Simulation summary

At the DD-RSH-CAM level, a Sb substitutional on In (Sb(In)) in bixbyite In₂O₃ (Wyckoff 8a site, 6-fold coordinated by O, mean neighbour distance 2.18 Å) shows a distance from the Sb atom to its nearest neighbour, O (charge +2) of 1.99 Å and a displacement of the Sb atom from the lattice site (charge +2) of 0.01 Å.